First-principles data

We ran ωB97M-V/SMD//B3LYP-D4 with no outer waters on aqueous [Ni(SO4)(H2O)5] (octahedral, triplet, ligand bound by 1 sulfuryl O; ligand, in any protonation state: sulfate) and found that its Wiberg bond order from Ni to the ligand's sulfuryl O is 0.20, its WBI_min(Ni–OH2) is 0.15 and its highest Wiberg bond index (WBI) between Ni and a coordinated water molecule is 0.17.